Calculations on an adsorbed manganese cluster of 4 atoms on clean TiN(100) (lowest-energy geometry found, no chemical reaction with the support) with RPBE (remark: the same calculation in r2SCAN+rVV10 missed its lab check) yield a per-atom dissociation energy of the supported cluster into isolated adatoms of 0.86 eV, a detachment energy of one atom to an isolated adatom of 1.40 eV, a per-atom atomisation energy of the adsorbed cluster into gas-phase atoms, leaving the clean slab of 1.88 eV and an E_2 + E_2 − EN (adsorbed clusters, N the total number of atoms) of 1.55 eV.